Relaxed structures from a DFT study of Ti on Ga's site near the interface of amorphous Al2O3 on amorphous InGaZnO4

They can include metastable forms and reference structures, such as a clean host or a free molecule. Learned potentials proposed many of the starting structures, and made any amorphous part.

A periodic cell (Al52Ga19In20O158TiZn20, charge +1), relaxed in r2SCAN:
270
Lattice="11 0 0 0 11 0 0 0 25.6374" pbc="T T T"
O 7.616 9.368 0.179
O 0.272 9.925 0.236
Ti 9.076 3.262 0.3
In 2.668 4.002 0.506
O 5.775 7.203 0.616
Zn 3.481 0.631 0.66
Zn 6.576 10.776 0.849
O 9.236 4.985 1.031
Ga 5.765 5.297 1.028
In 3.661 7.566 1.047
O 1.472 7.744 1.107
In 9.421 9.011 1.124
O 5.883 3.194 1.242
In 0.101 6.118 1.2
O 3.912 5.433 1.31
O 3.373 9.877 1.578
O 2.983 2.233 1.669
Zn 1.486 9.729 1.845
O 0.44 0.816 1.852
O 9.185 2.471 1.933
Zn 0.259 2.733 1.994
O 1.056 4.455 2.148
O 5.762 0.226 2.489
O 9.674 7.357 2.515
Ga 5.893 2.064 2.608
O 8.786 10.418 2.606
O 6.487 5.554 2.825
Zn 8.504 5.595 2.817
O 4.367 7.702 3.072
Ga 10.341 0.193 3.202
Ga 2.892 1.989 3.486
O 0.402 9.607 3.497
In 4.271 9.854 3.542
O 1.128 6.653 3.65
Zn 8.902 2.752 3.815
O 7.181 1.983 3.914
O 4.636 2.633 3.894
Zn 5.069 4.65 3.943
Ga 1.401 4.822 3.973
Ga 10.758 7.85 3.965
O 2.9 0.33 4.223
O 1.486 2.911 4.201
O 9.372 4.53 4.256
Zn 2.956 7.056 4.254
In 6.107 7.303 4.308
In 7.429 10.847 4.333
O 3.257 5.091 4.542
O 10.12 1.325 4.634
O 6.025 9.358 4.551
Zn 1.582 10.079 5.035
O 7.95 6.924 5.125
O 2.99 8.772 5.126
Ga 5.754 2.391 5.538
O 6.227 4.199 5.504
Zn 0.191 2.841 5.697
O 10.705 8.034 5.749
O 8.816 10.056 5.694
O 0.91 4.856 5.88
In 8.313 5.01 5.974
O 6.635 0.891 6.074
O 5.041 6.75 6.093
In 2.842 4.087 6.441
O 4.154 2.344 6.579
In 8.753 8.203 6.715
In 9.853 0.469 6.778
Zn 0.342 6.478 6.755
O 0.917 10.692 6.75
In 3.952 8.27 6.939
Zn 2.788 0.878 7.053
O 9.755 2.602 7.076
O 1.55 2.514 7.167
O 4.191 10.358 7.338
Zn 5.687 5.379 7.377
O 9.478 6.214 7.415
O 1.825 7.606 7.595
O 7.441 4.417 7.793
O 7.032 8.771 7.841
In 6.408 10.796 7.791
Ga 0.876 9.208 7.88
O 4.033 4.505 8.092
O 8.446 0.393 8.386
In 8.066 2.549 8.534
O 10.158 8.885 8.47
Ga 4.383 2.678 8.561
O 6.049 1.878 8.659
In 0.254 3.046 8.775
Zn 8.54 5.508 9.037
O 3.317 1.139 9.084
O 4.22 8.278 9.068
Ga 3.872 10.169 9.243
O 5.956 6.074 9.277
O 10.936 1.046 9.353
O 1.961 9.71 9.352
Zn 2.262 7.545 9.572
O 9.465 3.826 9.652
In 6.321 8.114 9.683
O 5.656 10.397 9.907
Zn 1.631 0.514 10.008
O 1.68 3.895 10.004
Ga 9.987 7.912 10.065
O 8.324 7.06 10.226
Ga 4.682 5.248 10.293
In 9.367 0.186 10.392
O 4.516 3.376 10.412
O 0.478 6.914 10.367
Zn 6.004 1.369 10.579
O 7.933 1.713 10.648
O 3.187 6.346 10.759
Ga 2.849 2.999 11.206
O 9.727 9.346 11.252
O 2.141 1.374 11.627
In 1.179 5.316 11.589
In 9.159 3.015 11.693
O 3.408 9.325 11.77
Ga 4.22 7.47 11.947
O 5.413 5.889 11.998
Zn 7.495 6.336 11.966
O 5.914 8.43 11.971
O 5.155 1.205 12.269
O 0.008 3.575 12.282
Zn 5.047 10.297 12.283
O 10.055 0.978 12.424
O 8.123 4.625 12.446
O 2.77 4.184 12.594
Ga 0.847 1.241 12.898
Ga 9.789 8.943 13.055
O 8.303 7.764 13.246
Ga 2.286 9.118 13.248
Zn 4.34 4.861 13.397
O 0.534 8.283 13.354
O 3.239 7.353 13.472
O 0.452 5.609 13.576
Ga 5.923 2.001 13.688
O 7.788 2.174 13.738
Ga 6.681 8.443 13.783
O 1.481 10.744 13.804
O 5.856 3.81 14.005
Al 0.033 3.966 14.072
Al 7.709 4.062 14.062
O 6.262 10.199 14.057
O 0.683 2.295 14.371
O 9.5 10.013 14.524
Al 0.615 6.985 14.569
In 9.33 1.136 14.767
O 9.386 3.772 14.843
O 7.425 5.583 15.036
O 3.058 9.243 15.068
O 5.709 7.609 15.223
O 4.09 5.691 15.322
Al 3.598 7.514 15.286
O 5.323 1.45 15.39
Al 1.868 10.45 15.544
O 10.192 7.284 15.551
O 1.934 6.763 15.664
Al 6.198 10.933 15.663
O 3.026 3.376 15.788
Al 5.784 5.707 15.816
O 0.649 4.247 15.927
Al 2.404 5.041 16.023
Al 8.642 6.517 15.975
Al 9.798 9.02 15.985
Al 1.361 2.49 16.069
O 7.839 0.34 16.226
O 2.198 0.964 16.293
O 8.164 8.27 16.303
O 0.422 9.701 16.349
Al 4.566 2.759 16.398
O 10.498 1.911 16.582
Al 9.784 3.618 16.664
O 5.707 4.114 16.774
O 5.528 9.759 16.791
Al 6.504 8.226 16.918
O 8.944 5.199 17.144
O 8.063 2.86 17.248
O 3.913 7.681 17.248
O 6.629 6.391 17.368
Al 7.269 4.387 17.584
O 2.694 10.149 17.75
Al 7.87 1.198 17.775
O 2.364 5.257 17.799
Al 4.17 9.324 17.822
O 4.241 1.919 17.91
O 1.531 2.599 18.026
Al 2.591 1.028 18.137
Al 0.949 9.598 18.064
Al 2.711 6.891 18.304
O 10.357 3.635 18.5
O 1.281 7.895 18.479
Al 10.86 1.833 18.579
O 10.164 9.15 18.582
O 6.458 0.56 18.66
O 6.779 8.508 18.697
O 0.83 0.246 18.805
O 9.28 0.903 18.791
Al 1.212 4.271 18.756
Al 7.225 6.796 19.119
O 7.472 4.743 19.314
Al 9.424 5.016 19.346
O 8.986 6.805 19.261
Al 10.669 7.508 19.308
Al 5.043 1.494 19.453
O 0.225 5.689 19.507
O 4.575 9.362 19.6
Al 9.47 10.378 19.655
Al 6.383 9.978 19.774
O 3.322 0.857 19.909
O 3.552 6.738 19.861
O 2.199 4.123 20.262
O 5.996 6.404 20.348
O 0.48 2.009 20.411
O 5.912 2.82 20.414
O 7.984 10.212 20.506
Al 0.966 0.276 20.693
Al 4.882 7.788 20.695
Al 6.124 4.641 20.763
O 2.004 9.786 20.8
O 5.556 0.341 20.924
Al 3.045 5.487 21.009
O 0.013 7.704 21.012
Al 3.717 10.399 21.001
O 9.556 4.734 21.093
O 10.416 10.494 21.083
Al 1.44 3.023 21.431
O 6.236 8.777 21.426
Al 0.112 5.87 21.505
Al 6.516 1.681 21.711
O 4.434 4.619 21.731
Al 1.612 8.25 21.738
O 1.886 6.429 21.917
O 3.667 8.427 21.926
Al 7.628 9.563 22.104
O 8.203 2.166 22.199
Al 8.68 3.902 22.34
O 7.098 4.733 22.289
O 0.662 4.188 22.421
O 1.016 0.504 22.513
O 2.753 2.455 22.497
Al 10.64 10.25 22.836
O 9.094 9.057 22.946
O 3.828 10.954 22.854
Al 4.192 3.338 22.953
O 7.096 0.048 23.096
O 5.606 2.243 23.145
O 10.362 6.219 23.14
Al 2.431 0.921 23.349
O 0.801 8.912 23.294
O 5.164 6.683 23.536
Al 4.186 8.09 23.572
Al 8.408 1.201 23.726
Al 6.578 5.726 23.672
Al 9.409 7.51 23.768
Al 5.367 10.973 23.762
Al 10.967 4.712 23.912
O 9.361 3.931 23.973
O 9.929 0.396 24.12
O 7.714 7.065 24.123
O 5.432 9.237 24.238
O 4.092 3.408 24.709
O 2.883 8.137 24.731
O 1.982 0.871 25.021
O 6.486 4.598 25.021
Al 6.596 8.134 25.046
Al 1.083 8.438 25.026
O 7.692 2.069 25.097
Al 5.868 2.764 25.098
O 1.082 5.069 25.199
O 5.285 0.833 25.335
O 10.297 7.662 25.307
Al 0.251 0.752 25.548
O 10.766 2.519 25.591

A periodic cell (Al52Ga19In20O158TiZn20, net moment 1 μB), relaxed in r2SCAN:
270
Lattice="11 0 0 0 11 0 0 0 25.6374" pbc="T T T"
O 7.596 9.475 0.183
O 0.286 9.899 0.22
Ti 8.21 3.696 0.427
In 2.568 3.948 0.478
O 5.7 7.232 0.626
Zn 6.889 0.198 0.656
Zn 3.549 0.54 0.678
O 8.93 5.236 1.05
Ga 5.699 5.375 1.042
In 9.419 9.078 1.049
In 3.578 7.533 1.073
O 1.399 7.715 1.109
O 6.139 3.213 1.168
In 10.976 6.148 1.2
O 3.856 5.382 1.271
O 3.127 2.227 1.627
O 9.068 2.681 1.644
O 3.354 9.801 1.568
O 0.364 0.935 1.731
Zn 0.039 2.839 1.685
Zn 1.478 9.633 1.833
O 0.9 4.457 2.177
O 5.81 0.279 2.314
O 9.66 7.479 2.513
O 8.814 10.55 2.476
Ga 5.888 2.096 2.583
O 6.414 5.562 2.822
Zn 8.429 5.868 3.05
Ga 10.385 0.238 3.125
O 4.309 7.684 3.075
Ga 2.893 2.029 3.436
O 0.429 9.682 3.491
In 4.285 9.867 3.475
Zn 8.932 2.83 3.638
O 1.082 6.695 3.653
O 7.25 2.019 3.806
O 4.656 2.672 3.86
Zn 5.033 4.69 3.984
Ga 1.35 4.856 3.976
Ga 10.757 7.939 3.973
O 2.908 0.344 4.106
O 9.383 4.565 4.227
In 7.409 10.882 4.164
O 1.636 2.988 4.325
Zn 2.895 7.101 4.28
In 6.029 7.314 4.329
O 6.038 9.373 4.444
O 10.159 1.437 4.496
O 3.229 5.166 4.545
O 7.945 6.867 4.99
Zn 1.631 10.179 5.046
O 2.984 8.821 5.123
Ga 5.705 2.412 5.538
O 6.223 4.199 5.505
O 8.808 10.055 5.503
Zn 0.178 2.927 5.692
O 10.667 8.084 5.763
O 6.554 0.863 5.93
O 0.87 4.91 5.885
In 8.326 4.954 5.989
O 5.046 6.8 6.14
In 2.811 4.083 6.41
In 9.793 0.544 6.537
O 4.124 2.341 6.58
In 8.69 8.228 6.622
O 0.855 10.745 6.735
Zn 0.304 6.521 6.772
O 9.696 2.662 6.993
In 3.877 8.288 6.957
Zn 2.729 0.931 7.122
O 1.5 2.548 7.195
O 4.132 10.395 7.327
Zn 5.672 5.408 7.407
O 9.419 6.281 7.402
O 1.751 7.676 7.622
In 6.342 10.817 7.684
O 7.418 4.441 7.81
O 7.026 8.801 7.791
Ga 0.821 9.292 7.914
O 4.017 4.516 8.053
O 8.42 0.42 8.159
In 8.075 2.559 8.521
O 6.06 1.88 8.637
Ga 4.399 2.717 8.573
O 10.111 9.03 8.607
In 0.241 3.07 8.818
Zn 8.528 5.521 9.049
O 3.313 1.18 9.123
O 4.192 8.32 9.068
Ga 3.862 10.216 9.24
O 5.942 6.113 9.296
O 1.946 9.765 9.367
O 10.925 1.111 9.494
Zn 2.257 7.591 9.596
O 9.431 3.813 9.654
In 6.313 8.155 9.67
O 5.68 10.398 9.832
O 1.703 3.899 10.02
In 9.333 10.939 10.024
Zn 1.62 0.531 10.104
Ga 9.996 7.903 10.139
O 8.325 7.074 10.242
O 4.546 3.413 10.401
Ga 4.703 5.28 10.354
O 0.496 6.92 10.388
Zn 6.091 1.282 10.559
O 8.042 1.529 10.593
O 3.207 6.396 10.777
Ga 2.884 2.999 11.204
O 9.778 9.37 11.309
In 1.215 5.325 11.611
O 2.166 1.394 11.695
In 9.184 2.861 11.724
O 3.393 9.354 11.82
O 5.44 5.924 12.035
Zn 7.534 6.285 11.974
Ga 4.23 7.505 11.978
O 5.903 8.48 11.97
O 5.202 1.224 12.243
O 10.958 3.676 12.259
O 8.117 4.538 12.404
Zn 5.016 10.324 12.369
O 2.835 4.218 12.554
O 10.106 1.063 12.746
Ga 0.927 1.266 13.032
Ga 9.804 8.941 13.11
O 8.313 7.748 13.23
Ga 2.294 9.118 13.311
Zn 4.351 4.893 13.433
O 0.554 8.277 13.423
O 3.259 7.355 13.51
Ga 5.922 2.035 13.687
O 0.601 5.608 13.659
O 7.777 2.181 13.766
Ga 6.697 8.438 13.767
O 1.533 10.753 13.896
O 5.869 3.839 14.032
Al 0.06 3.991 14.045
Al 7.748 4.056 14.058
O 6.259 10.194 14.061
O 0.975 2.505 14.346
O 9.497 9.938 14.606
Al 0.659 6.988 14.656
In 9.308 1.068 14.775
O 9.441 3.801 14.842
O 7.472 5.578 15.041
O 3.124 9.242 15.105
O 5.74 7.608 15.222
O 4.126 5.701 15.348
Al 3.651 7.515 15.323
O 5.315 1.449 15.378
O 10.22 7.243 15.623
Al 1.951 10.45 15.628
Al 6.187 10.931 15.662
O 3.072 3.405 15.836
Al 5.829 5.689 15.818
O 1.982 6.785 15.761
Al 8.653 6.496 16.039
Al 1.412 2.524 16.086
O 0.67 4.267 16.113
Al 2.457 5.055 16.092
Al 9.839 8.982 16.078
O 7.827 0.313 16.217
O 2.251 1 16.313
Al 4.598 2.763 16.409
O 8.189 8.246 16.358
O 0.486 9.672 16.366
O 10.536 1.871 16.489
Al 9.829 3.58 16.66
O 5.742 4.104 16.777
O 5.535 9.754 16.791
Al 6.513 8.218 16.923
O 8.075 2.814 17.234
O 8.931 5.152 17.193
O 3.967 7.667 17.301
O 6.645 6.391 17.366
Al 7.28 4.329 17.612
O 2.741 10.176 17.721
Al 7.893 1.157 17.765
Al 4.197 9.315 17.846
O 4.296 1.942 17.931
O 2.531 5.21 17.87
Al 2.638 1.061 18.147
O 1.543 2.583 18.072
Al 1.001 9.593 18.074
Al 2.734 6.88 18.335
O 10.316 3.52 18.499
O 10.182 9.101 18.529
O 6.482 0.537 18.643
Al 10.877 1.792 18.619
Al 1.143 4.31 18.628
O 1.378 7.959 18.566
O 6.737 8.505 18.708
O 0.859 0.21 18.827
O 9.311 0.818 18.755
O 0.115 5.763 18.865
Al 7.199 6.793 19.136
Al 9.455 5.062 19.186
O 7.467 4.748 19.323
O 8.938 6.849 19.321
Al 10.692 7.448 19.253
Al 5.117 1.517 19.468
O 4.552 9.35 19.637
Al 9.475 10.301 19.639
Al 6.378 9.974 19.781
O 3.336 0.901 19.897
O 3.445 6.742 19.96
O 5.945 6.393 20.342
O 0.422 1.915 20.444
O 6.002 2.807 20.444
O 1.827 4.255 20.368
O 7.991 10.167 20.5
Al 0.96 0.206 20.707
Al 4.84 7.766 20.742
Al 6.165 4.628 20.766
O 2.051 9.765 20.838
O 5.574 0.359 20.88
O 9.77 4.737 20.919
Al 3.742 10.472 20.939
O 0.105 7.484 20.988
Al 2.936 5.467 21.061
O 10.434 10.365 21.076
Al 1.246 3 21.49
O 6.196 8.778 21.468
O 4.372 4.564 21.628
Al 6.615 1.669 21.795
Al 0.042 5.799 21.787
Al 1.659 8.176 21.758
O 3.596 8.269 21.995
Al 7.594 9.612 22.125
O 1.807 6.265 22.168
O 8.288 2.363 22.253
O 7.2 4.854 22.281
Al 8.9 4.207 22.379
O 0.994 0.468 22.528
O 2.656 2.487 22.521
O 0.314 3.911 22.66
O 3.857 10.954 22.747
Al 4.136 3.365 22.91
Al 10.607 10.232 22.86
O 7.012 0.118 22.992
O 9.059 9.068 22.987
O 5.611 2.39 23.107
O 9.779 5.926 23.087
Al 2.457 0.867 23.305
O 0.757 8.846 23.266
O 5.02 6.476 23.549
Al 4.142 7.943 23.617
Al 6.56 5.772 23.661
Al 5.353 10.858 23.706
Al 9.278 7.454 23.761
Al 8.694 1.687 23.854
O 10.001 0.52 24.177
O 7.577 7.156 24.178
O 5.367 9.154 24.223
O 9.254 3.54 24.312
Al 0.051 3.926 24.369
O 4.071 3.451 24.691
O 2.833 8.059 24.753
O 2.142 0.551 24.967
Al 5.722 2.631 24.987
O 6.611 4.633 25.048
Al 1.048 8.386 25
O 7.499 1.884 25.15
O 5.184 0.82 25.208
O 0.974 5.144 25.22
O 10.262 7.635 25.235
Al 6.563 8.239 25.159
O 0.554 2.567 25.371
Al 0.432 0.727 25.495

A periodic cell (Al52Ga19In20O158TiZn20, net moment 1 μB), relaxed in r2SCAN:
270
Lattice="11 0 0 0 11 0 0 0 25.6374" pbc="T T T"
O 7.599 9.471 0.191
O 0.273 9.868 0.234
Ti 8.231 3.718 0.396
In 2.57 3.944 0.499
O 5.689 7.219 0.616
Zn 6.835 0.176 0.668
Zn 3.544 0.517 0.675
O 8.89 5.259 1.137
Ga 5.698 5.359 1.061
In 3.572 7.52 1.092
O 1.395 7.678 1.102
In 9.41 9.061 1.098
O 6.106 3.195 1.171
In 10.956 6.114 1.172
O 3.853 5.375 1.289
O 3.103 2.206 1.617
O 9.06 2.677 1.64
O 3.339 9.769 1.558
Zn 0.025 2.8 1.704
O 0.359 0.888 1.763
Zn 1.469 9.61 1.842
O 5.695 0.281 2.243
O 0.891 4.437 2.168
O 9.692 7.464 2.531
Ga 5.868 2.07 2.576
O 8.828 10.501 2.571
O 6.405 5.558 2.841
Zn 8.443 5.831 3.063
O 4.34 7.686 3.085
Ga 10.406 0.218 3.188
Ga 2.901 2.004 3.43
O 0.454 9.654 3.517
In 4.325 9.866 3.451
Zn 8.905 2.782 3.622
O 1.132 6.676 3.663
O 7.219 1.952 3.814
O 4.656 2.656 3.866
Zn 5.044 4.676 4
Ga 1.358 4.833 3.967
Ga 10.796 7.902 3.981
O 2.934 0.322 4.106
O 9.37 4.505 4.245
O 1.637 2.96 4.309
Zn 2.939 7.086 4.308
In 6.075 7.325 4.325
In 7.508 10.873 4.309
O 6.094 9.392 4.416
O 10.123 1.407 4.553
O 3.237 5.141 4.552
O 7.981 6.861 5.002
Zn 1.669 10.144 5.045
O 3.041 8.808 5.146
Ga 5.732 2.377 5.534
O 6.235 4.169 5.514
Zn 0.154 2.856 5.664
O 8.863 10.066 5.684
O 10.716 8.044 5.77
O 0.855 4.854 5.869
O 6.649 0.891 6.033
In 8.326 4.942 5.989
O 5.085 6.778 6.125
In 2.801 4.033 6.381
O 4.134 2.302 6.561
In 8.755 8.198 6.694
In 9.861 0.49 6.796
Zn 0.336 6.472 6.766
O 0.93 10.702 6.755
In 3.947 8.271 6.97
Zn 2.757 0.88 7.1
O 9.719 2.619 7.068
O 1.505 2.506 7.176
Zn 5.674 5.37 7.389
O 9.447 6.224 7.399
O 4.204 10.368 7.362
O 1.822 7.6 7.613
O 7.425 4.426 7.816
O 7.025 8.775 7.803
In 6.403 10.81 7.772
Ga 0.87 9.205 7.878
O 4.007 4.49 8.031
O 8.436 0.394 8.396
In 8.063 2.557 8.549
Ga 4.379 2.695 8.539
O 10.158 8.895 8.5
O 6.043 1.88 8.646
In 0.244 3.081 8.782
Zn 8.524 5.534 9.042
O 3.312 1.161 9.1
O 4.223 8.289 9.093
O 5.952 6.082 9.29
Ga 3.875 10.182 9.263
O 10.908 1.086 9.399
O 1.961 9.726 9.353
Zn 2.265 7.554 9.591
O 9.452 3.851 9.662
In 6.334 8.128 9.67
O 5.659 10.407 9.93
Zn 1.613 0.525 10.006
O 1.67 3.929 10.019
Ga 9.999 7.941 10.109
O 8.328 7.088 10.241
Ga 4.702 5.262 10.334
In 9.349 0.178 10.41
O 4.524 3.394 10.395
O 0.492 6.947 10.421
Zn 5.998 1.387 10.57
O 7.935 1.722 10.673
O 3.202 6.361 10.781
Ga 2.852 3.017 11.184
O 9.759 9.366 11.322
O 2.129 1.402 11.616
In 1.201 5.345 11.628
In 9.164 3.041 11.7
O 3.425 9.325 11.783
O 5.427 5.897 12.028
Zn 7.51 6.358 11.977
Ga 4.238 7.481 11.968
O 5.935 8.433 11.994
O 5.167 1.222 12.272
O 10.987 3.648 12.305
Zn 5.078 10.306 12.264
O 10.06 1.013 12.517
O 8.123 4.643 12.466
O 2.798 4.191 12.584
Ga 0.873 1.276 12.92
Ga 9.815 8.944 13.134
O 8.329 7.762 13.282
Ga 2.304 9.114 13.256
Zn 4.345 4.868 13.418
O 0.56 8.288 13.427
O 3.249 7.353 13.496
Ga 5.939 2.023 13.684
O 0.543 5.63 13.661
O 7.8 2.202 13.766
Ga 6.706 8.454 13.794
O 1.525 10.768 13.787
O 5.869 3.829 14.034
Al 0.058 3.998 14.098
Al 7.732 4.081 14.085
O 6.291 10.213 14.051
O 0.797 2.378 14.359
O 9.53 9.981 14.626
Al 0.649 7.009 14.664
In 9.326 1.094 14.75
O 9.416 3.812 14.867
O 7.456 5.597 15.065
O 3.113 9.264 15.066
O 5.72 7.62 15.227
O 4.114 5.707 15.336
Al 3.638 7.532 15.304
O 5.328 1.458 15.378
Al 1.933 10.491 15.509
O 10.232 7.288 15.665
Al 6.2 10.941 15.654
O 3.057 3.395 15.784
Al 5.809 5.72 15.824
O 1.98 6.789 15.756
O 0.676 4.259 16.014
Al 8.659 6.53 16.021
Al 1.392 2.51 16.069
Al 2.455 5.052 16.067
O 7.834 0.347 16.214
Al 9.844 9.032 16.152
O 2.248 0.994 16.284
O 8.169 8.27 16.333
O 0.528 9.71 16.311
Al 4.598 2.783 16.376
O 10.511 1.884 16.535
Al 9.791 3.588 16.674
O 5.727 4.13 16.773
O 5.54 9.77 16.784
Al 6.505 8.232 16.92
O 8.937 5.187 17.191
O 8.056 2.856 17.259
O 3.959 7.69 17.294
O 6.627 6.405 17.378
Al 7.262 4.384 17.61
Al 7.882 1.188 17.761
O 2.786 10.22 17.761
O 4.298 1.976 17.904
O 2.505 5.206 17.852
Al 4.217 9.33 17.855
O 1.545 2.593 18.04
Al 1.056 9.639 18.003
Al 2.658 1.082 18.122
Al 2.72 6.886 18.306
O 10.146 9.14 18.375
O 10.332 3.555 18.487
O 1.369 7.992 18.491
O 6.472 0.557 18.642
Al 10.867 1.799 18.585
Al 1.147 4.303 18.667
O 6.721 8.525 18.705
O 0.848 0.214 18.799
O 9.292 0.842 18.756
O 0.14 5.791 18.9
Al 7.2 6.819 19.137
Al 9.456 5.097 19.17
Al 10.695 7.502 19.155
O 7.481 4.805 19.321
O 8.95 6.898 19.28
Al 5.12 1.558 19.444
Al 9.477 10.303 19.589
O 4.561 9.383 19.656
Al 6.378 10 19.784
O 3.37 0.948 19.883
O 3.429 6.742 19.937
O 0.408 1.911 20.4
O 6.004 2.872 20.397
O 1.804 4.215 20.393
O 5.954 6.428 20.362
O 8.004 10.135 20.477
Al 0.946 0.212 20.68
Al 6.201 4.675 20.79
Al 4.822 7.777 20.752
O 2.076 9.797 20.821
O 5.622 0.418 20.904
O 9.78 4.785 20.896
O 0.1 7.642 20.887
Al 3.744 10.527 20.924
Al 2.905 5.458 21.043
O 10.436 10.35 21.03
Al 1.143 2.986 21.522
O 6.169 8.817 21.48
O 4.35 4.579 21.635
Al 10.945 6 21.636
Al 6.597 1.783 21.742
Al 1.67 8.214 21.734
O 3.572 8.227 22.007
O 1.711 6.267 22.078
Al 7.615 9.571 22.099
O 8.277 2.306 22.301
O 7.267 4.823 22.283
Al 9.043 4.137 22.436
O 0.981 0.465 22.499
O 2.585 2.529 22.56
O 0.018 3.639 22.69
O 3.846 10.978 22.726
Al 10.615 10.206 22.826
Al 4.101 3.378 22.918
O 9.07 9.037 22.948
O 9.84 6.019 23.014
O 7.092 0.08 23.06
O 5.586 2.393 23.084
Al 2.427 0.878 23.309
O 0.769 8.838 23.255
O 5.072 6.474 23.514
Al 4.153 7.913 23.625
Al 6.604 5.741 23.66
Al 5.342 10.852 23.688
Al 8.435 1.266 23.76
Al 9.286 7.458 23.777
O 9.944 0.406 24.142
O 7.594 7.143 24.195
O 5.369 9.149 24.211
O 9.189 3.813 24.407
Al 10.994 3.853 24.407
O 4.061 3.449 24.693
O 2.834 8.02 24.748
O 2.112 0.528 24.964
Al 5.718 2.64 24.996
Al 1.049 8.366 25.002
O 7.492 1.858 25.137
O 6.586 4.617 25.059
O 5.161 0.82 25.17
O 0.978 5.07 25.193
O 10.26 7.624 25.249
Al 6.565 8.228 25.162
O 0.454 2.491 25.392
Al 0.395 0.682 25.509
